DFT results

DFT (PBEsol) gives tetragonal CaMgSe2 [P4/mmm] a softest optical mode frequency at q = 0 (negative if unstable) of 72.27 cm-1, a one-third of the trace of the high-frequency dielectric tensor of 6.619 and a long-wavelength index of refraction (isotropic average) of 2.573.

MACE-MPA-0 (machine-learned potential) predicts that cubic SnNiSb [F-43m] has a bulk elastic modulus of 81 GPa.

TPSS gives rhombohedral aluminium monoxycarbide [R-3m] an electron effective mass m* of 0.28 mₑ.

MGGAC gives InAl3Sb2P2 [P3m1] (+1% uniaxial strain along [1-100]) a calculated VBM–CBM gap of 1.17 eV.